Formula, Symmetry, Case, Functional, off-center displacement of Ce [Å]
wurtzite GaN, P6₃mc, "Ga-site Ce (CeGa), charge +1", r2SCAN, 0.08